Calculated properties

## aqueous conversion of [In(C3H2O4)3]³⁻ (octahedral, singlet, ligand bound by 6 carboxyl O) to [In(C3H2O4)3(H2O)]³⁻ (octahedral, singlet, ligand bound by 5 carboxyl O), balanced by liquid water; ligand, in any protonation state: malonate
PBE0-D3(BJ)/SMD//B3LYP-D4 with no outer waters results
remark: not checked against measurements
standard Gibbs energy change at 25 °C: 27.0 kJ/mol

## aqueous conversion of [Ag(C10H12N2O8)(H2O)]³⁻ (trigonal prismatic, singlet, ligand bound by 2 amine N and 3 carboxyl O) to [Ag(C10H12N2O8)]³⁻ (trigonal prismatic, singlet, ligand bound by 2 amine N and 4 carboxyl O), balanced by liquid water; ligand, in any protonation state: ethylenediaminetetraacetate
ωB97M-V/SMD//B3LYP-D4 with 12 explicit outer waters and a learned potential's vibrations results
remark: not checked against measurements; unsure by about 10 kJ/mol
standard Gibbs energy change at 25 °C: 10.0 kJ/mol

## aqueous conversion of [Sn(NO3)2(H2O)2] (roughly pentagonal pyramidal, singlet, ligand bound by 4 O) to [Sn(NO3)2(H2O)3] (square pyramidal, singlet, ligand bound by 2 O), balanced by liquid water; ligand, in any protonation state: nitrate
PBE0-D3(BJ)/SMD//B3LYP-D4 with no outer waters results
remark: not checked against measurements
standard Gibbs energy change at 25 °C: 4.4 kJ/mol

## the aqueous conversion of [WO3(C3H4O3)]²⁻ (distorted trigonal bipyramidal, singlet, ligand bound by 1 alcohol O and 1 carboxyl O) to [WO3(C3H4O3)(H2O)]²⁻ (octahedral, singlet, ligand bound by 1 alcohol O and 1 carboxyl O), balanced by liquid water; ligand, in any protonation state: L-lactate
ωB97M-V/SMD//B3LYP-D4 with no outer waters results
remark: not checked against measurements
standard Gibbs energy change at 25 °C: 21.0 kJ/mol

## aqueous conversion of [Sn(C3H4N2)2(H2O)2]²⁺ (distorted seesaw, singlet, ligand bound by 2 ring N, protonated at ring N ×2) to [Sn(C3H4N2)2(H2O)]²⁺ (trigonal pyramidal, singlet, ligand bound by 2 ring N, protonated at ring N ×2), balanced by liquid water; ligand, in any protonation state: imidazole
PBE0-D3(BJ)/SMD//B3LYP-D4 with no outer waters results
remark: not checked against measurements
standard Gibbs energy change at 25 °C: 4.3 kJ/mol

## aqueous conversion of [Ca(C2H4NO2)(OH)(H2O)5] (capped trigonal prismatic, singlet, ligand bound by 1 carboxyl O) to [Ca(C2H4NO2)(OH)(H2O)4] (capped trigonal prismatic, singlet, ligand bound by 1 amine N and 1 carboxyl O), balanced by liquid water; ligand, in any protonation state: glycinate
ωB97M-V/SMD//B3LYP-D4 with no outer waters results
remark: not checked against measurements
standard Gibbs energy change at 25 °C: -4.6 kJ/mol

## aqueous conversion of [Pb(HSO4)(H2O)5]⁺ (roughly octahedral, singlet, ligand bound by 1 sulfuryl O, protonated at sulfuryl O) to [Pb(HSO4)(H2O)4]⁺ (square pyramidal, singlet, ligand bound by 1 sulfuryl O, protonated at sulfuryl O), balanced by liquid water; ligand, in any protonation state: sulfate
PBE0-D3(BJ)/SMD//B3LYP-D4 with no outer waters results
remark: not checked against measurements
standard Gibbs energy change at 25 °C: -12.9 kJ/mol

## aqueous conversion of [Ru(C6H5O7)(H2O)3]⁻ (octahedral, singlet, ligand bound by 1 alcohol OH and 2 carboxyl O, protonated at coordinated alcohol O) to [Ru(C6H5O7)(H2O)4]⁻ (octahedral, singlet, ligand bound by 1 alcohol OH and 1 carboxyl O, protonated at coordinated alcohol O), balanced by liquid water; ligand, in any protonation state: citrate
PBE0-D3(BJ)/SMD//B3LYP-D4 with no outer waters results
remark: not checked against measurements
standard Gibbs energy change at 25 °C: 31.6 kJ/mol

## aqueous conversion of [Zn(C6H5N3)2(H2O)4]²⁺ (octahedral, singlet, ligand bound by 2 ring N, protonated at ring N ×2) to [Zn(C6H5N3)2(H2O)3]²⁺ (trigonal bipyramidal, singlet, ligand bound by 2 ring N, protonated at ring N ×2), balanced by liquid water; ligand, in any protonation state: benzotriazole
ωB97M-V/SMD//B3LYP-D4 with no outer waters results
remark: not checked against measurements
standard Gibbs energy change at 25 °C: 9.9 kJ/mol

## aqueous conversion of [In(C10H13N2O8)(H2O)] (capped trigonal prismatic, singlet, ligand bound by 2 amine N and 4 carboxyl O, protonated at carboxyl O) to [In(C10H13N2O8)(H2O)2] (capped octahedral, singlet, ligand bound by 2 amine N and 3 carboxyl O, protonated at carboxyl O), balanced by liquid water; ligand, in any protonation state: ethylenediaminetetraacetate
ωB97M-V/SMD//B3LYP-D4 with no outer waters results
remark: not checked against measurements
standard Gibbs energy change at 25 °C: 14.9 kJ/mol

## aqueous conversion of [TiO(C2H3NO2)(OH)2]²⁻ (distorted square pyramidal, singlet, ligand bound by 1 O on N and 1 carbonyl O) to [Ti(C2H3NO2)(OH)4]²⁻ (octahedral, singlet, ligand bound by 1 O on N and 1 carbonyl O), balanced by liquid water; ligand, in any protonation state: acetohydroxamate
r2SCAN-D4/SMD//B3LYP-D4 with no outer waters results
remark: not checked against measurements
standard Gibbs energy change at 25 °C: 5.7 kJ/mol

## the aqueous conversion of [Sc(C4H3O6)(H2O)4] (distorted capped trigonal prismatic, singlet, ligand bound by 1 alcohol O and 2 carboxyl O, protonated at alcohol O) to [Sc(C4H4O6)(OH)(H2O)3] (octahedral, singlet, ligand bound by 2 carboxyl O, protonated at alcohol O ×2), balanced by liquid water; ligand, in any protonation state: L-tartrate
PBE0-D3(BJ)/SMD//B3LYP-D4 with no outer waters results
remark: not checked against measurements
standard Gibbs energy change at 25 °C: 13.5 kJ/mol

## aqueous conversion of [RuO(C2O4)(H2O)3] (octahedral, triplet, ligand bound by 2 carboxyl O) to [Ru(C2O4)(OH)2(H2O)2] (octahedral, singlet, ligand bound by 2 carboxyl O), balanced by liquid water; ligand, in any protonation state: oxalate
PBE0-D3(BJ)/SMD//B3LYP-D4 with no outer waters results
remark: not checked against measurements
standard Gibbs energy change at 25 °C: 26.8 kJ/mol

## aqueous conversion of [WO(C2H3O2)(OH)2(H2O)2] (distorted octahedral, doublet, ligand bound by 1 carboxyl O) to [WO(C2H3O2)(OH)2(H2O)] (trigonal bipyramidal, doublet, ligand bound by 1 carboxyl O), balanced by liquid water; ligand, in any protonation state: acetate
r2SCAN-D4/SMD//B3LYP-D4 with no outer waters results
remark: not checked against measurements
standard Gibbs energy change at 25 °C: 16.2 kJ/mol

## the aqueous conversion of [Ba(C2HO4)(H2O)7]⁺ (tricapped trigonal prismatic, singlet, ligand bound by 2 carboxyl O, protonated at carboxyl O) to [Ba(C2HO4)(H2O)6]⁺ (dodecahedral, singlet, ligand bound by 2 carboxyl O, protonated at carboxyl O), balanced by liquid water; ligand, in any protonation state: oxalate
ωB97M-V/SMD//B3LYP-D4 with no outer waters results
remark: not checked against measurements
standard Gibbs energy change at 25 °C: 3.2 kJ/mol

## aqueous conversion of [WO2(H3SiO4)2(OH)]⁻ (distorted trigonal bipyramidal, singlet, ligand bound by 2 O, protonated at O ×6) to [WO2(H3SiO4)2(OH)(H2O)]⁻ (octahedral, singlet, ligand bound by 2 O, protonated at O ×6), balanced by liquid water; ligand, in any protonation state: silicate
LC-ωPBE-D3(BJ)/SMD//B3LYP-D4 with no outer waters results
remark: not checked against measurements
standard Gibbs energy change at 25 °C: 15.2 kJ/mol

## aqueous conversion of [Co(HO2)(H2O2)(O2)(H2O)3] (octahedral, quintet, ligand bound by 2 O and 1 OH, protonated at O ×2 and coordinated O) to [Co(HO2)3(H2O)3] (octahedral, singlet, ligand bound by 3 O, protonated at O ×3), balanced by liquid water; ligand, in any protonation state: peroxide
ωB97M-V/SMD//B3LYP-D4 with 12 explicit outer waters and a learned potential's vibrations results
remark: not checked against measurements; unsure by about 10 kJ/mol; a ligand is largely a radical, so the oxidation state is only formal
standard Gibbs energy change at 25 °C: 16.0 kJ/mol

## the aqueous conversion of [In(C6H18N4)(H2O)2]³⁺ (distorted octahedral, singlet, ligand bound by 4 amine N) to [In(C6H19N4)(OH)(H2O)2]³⁺ (octahedral, singlet, ligand bound by 3 amine N, protonated at amine N), balanced by liquid water; ligand, in any protonation state: triethylenetetramine
PBE0-D3(BJ)/SMD//B3LYP-D4 with no outer waters results
remark: not checked against measurements
standard Gibbs energy change at 25 °C: 7.9 kJ/mol

## the aqueous conversion of [Ce(C9H6NO)(H2O)6]²⁺ (square antiprismatic, doublet, ligand bound by 1 phenolic O and 1 ring N) to [Ce(C9H6NO)(H2O)8]²⁺ (tricapped trigonal prismatic, doublet, ligand bound by 1 phenolic O), balanced by liquid water; ligand, in any protonation state: 8-hydroxyquinolinate
PBE0-D3(BJ)/SMD//B3LYP-D4 with no outer waters results
remark: not checked against measurements
standard Gibbs energy change at 25 °C: 25.2 kJ/mol

## aqueous conversion of [Bi(C2HO4)(H2O)6]²⁺ (dodecahedral, singlet, ligand bound by 2 carboxyl O, protonated at carboxyl O) to [Bi(C2HO4)(H2O)7]²⁺ (dodecahedral, singlet, ligand bound by 1 carboxyl O, protonated at carboxyl O), balanced by liquid water; ligand, in any protonation state: oxalate
r2SCAN-D4/SMD//B3LYP-D4 with no outer waters results
remark: not checked against measurements
standard Gibbs energy change at 25 °C: 20.4 kJ/mol

## aqueous conversion of [Co(C2H7NO)2(H2O)2]³⁺ (octahedral, singlet, ligand bound by 2 alcohol OH and 2 amine N, protonated at coordinated alcohol O ×2) to [Co(C2H7NO)2(H2O)3]³⁺ (octahedral, quintet, ligand bound by 1 alcohol O, 1 alcohol OH and 1 amine N, protonated at amine N and coordinated alcohol O), balanced by liquid water; ligand, in any protonation state: ethanolamine
r2SCAN-D4/SMD//B3LYP-D4 with no outer waters results
remark: not checked against measurements
standard Gibbs energy change at 25 °C: 37.7 kJ/mol

## aqueous conversion of [Zr(C8H4O4)(OH)2(H2O)3] (capped octahedral, singlet, ligand bound by 2 carboxyl O) to [Zr(C8H5O4)(OH)3(H2O)2] (octahedral, singlet, ligand bound by 1 carboxyl O, protonated at carboxyl O), balanced by liquid water; ligand, in any protonation state: phthalate
PBE0-D3(BJ)/SMD//B3LYP-D4 with no outer waters results
remark: not checked against measurements
standard Gibbs energy change at 25 °C: 0.8 kJ/mol

## aqueous conversion of [Al(C6H15NO3)(H2O)5]³⁺ (octahedral, singlet, ligand bound by 1 alcohol O, protonated at alcohol O ×2 and amine N) to [Al(C6H16NO3)(OH)(H2O)4]³⁺ (octahedral, singlet, ligand bound by 1 alcohol OH, protonated at alcohol O ×2, amine N and coordinated alcohol O), balanced by liquid water; ligand, in any protonation state: triethanolamine
LC-ωPBE-D3(BJ)/SMD//B3LYP-D4 with no outer waters results
remark: not checked against measurements
standard Gibbs energy change at 25 °C: 8.5 kJ/mol

## the aqueous conversion of [Y(C2H4NO2)2(H2O)4]⁺ (dodecahedral, singlet, ligand bound by 2 amine N and 2 carboxyl O) to [Y(C2H4NO2)(C2H5NO2)(OH)(H2O)4]⁺ (square antiprismatic, singlet, ligand bound by 1 amine N and 2 carboxyl O, protonated at amine N), balanced by liquid water; ligand, in any protonation state: glycinate
PBE0-D3(BJ)/SMD//B3LYP-D4 with no outer waters results
remark: not checked against measurements
standard Gibbs energy change at 25 °C: 16.2 kJ/mol

## aqueous conversion of [Zn(C6H6NO6)(H2O)2]⁻ (distorted octahedral, singlet, ligand bound by 1 amine N and 3 carboxyl O) to [Zn(C6H6NO6)(H2O)3]⁻ (octahedral, singlet, ligand bound by 1 amine N and 2 carboxyl O), balanced by liquid water; ligand, in any protonation state: nitrilotriacetate
r2SCAN-D4/SMD//B3LYP-D4 with no outer waters results
remark: not checked against measurements
standard Gibbs energy change at 25 °C: 19.6 kJ/mol

## aqueous conversion of [Co(C2H3O2)3(H2O)3]⁻ (octahedral, quartet, ligand bound by 3 carboxyl O) to [Co(C2H3O2)3(H2O)2]⁻ (octahedral, quartet, ligand bound by 4 carboxyl O), balanced by liquid water; ligand, in any protonation state: acetate
LC-ωPBE-D3(BJ)/SMD//B3LYP-D4 with no outer waters results
remark: not checked against measurements
standard Gibbs energy change at 25 °C: -4.4 kJ/mol

## aqueous conversion of [Hf(C7H4O3)(H2O)6]²⁺ (square antiprismatic, singlet, ligand bound by 1 carboxyl O and 1 phenolic O) to [Hf(C7H5O3)(OH)(H2O)5]²⁺ (dodecahedral, singlet, ligand bound by 2 carboxyl O, protonated at phenolic O), balanced by liquid water; ligand, in any protonation state: salicylate
LC-ωPBE-D3(BJ)/SMD//B3LYP-D4 with no outer waters results
remark: not checked against measurements
standard Gibbs energy change at 25 °C: 1.2 kJ/mol

## aqueous conversion of [As(C2H3O2)2(OH)] (trigonal pyramidal, singlet, ligand bound by 2 carboxyl O) to [As(C2H3O2)2(OH)(H2O)] (seesaw, singlet, ligand bound by 2 carboxyl O), balanced by liquid water; ligand, in any protonation state: acetate
PBE0-D3(BJ)/SMD//B3LYP-D4 with no outer waters results
remark: not checked against measurements
standard Gibbs energy change at 25 °C: 24.5 kJ/mol

## the aqueous conversion of [Pb(C4H5O6)(H2O)3]⁺ (seesaw, singlet, ligand bound by 1 carboxyl O, protonated at alcohol O ×2 and carboxyl O) to [Pb(C4H5O6)(H2O)2]⁺ (pyramidal, with the ion at the apex, singlet, ligand bound by 1 alcohol OH and 1 carboxyl O, protonated at alcohol O, carboxyl O and coordinated alcohol O), balanced by liquid water; ligand, in any protonation state: L-tartrate
ωB97M-V/SMD//B3LYP-D4 with 12 explicit outer waters and a learned potential's vibrations results
remark: not checked against measurements; unsure by about 10 kJ/mol
standard Gibbs energy change at 25 °C: 8.0 kJ/mol

## aqueous conversion of [In(C4H4O6)(OH)(H2O)4] (octahedral, singlet, ligand bound by 1 carboxyl O, protonated at alcohol O ×2) to [In(C4H4O6)(OH)(H2O)2] (octahedral, singlet, ligand bound by 1 alcohol OH and 2 carboxyl O, protonated at alcohol O and coordinated alcohol O), balanced by liquid water; ligand, in any protonation state: L-tartrate
PBE0-D3(BJ)/SMD//B3LYP-D4 with no outer waters results
remark: not checked against measurements
standard Gibbs energy change at 25 °C: -2.2 kJ/mol

## aqueous conversion of [Zn(C2H3O2)3(H2O)3]⁻ (octahedral, singlet, ligand bound by 3 carboxyl O) to [Zn(C2H3O2)3(H2O)2]⁻ (trigonal bipyramidal, singlet, ligand bound by 3 carboxyl O), balanced by liquid water; ligand, in any protonation state: acetate
ωB97M-V/SMD//B3LYP-D4 with no outer waters results
remark: not checked against measurements
standard Gibbs energy change at 25 °C: -6.5 kJ/mol

## aqueous conversion of [Ta(C6H5O)(OH)5]⁻ (octahedral, singlet, ligand bound by 1 phenolic O) to [TaO(C6H5O)(OH)3]⁻ (square pyramidal, singlet, ligand bound by 1 phenolic O), balanced by liquid water; ligand, in any protonation state: phenolate
PBE0-D3(BJ)/SMD//B3LYP-D4 with no outer waters results
remark: not checked against measurements
standard Gibbs energy change at 25 °C: -3.3 kJ/mol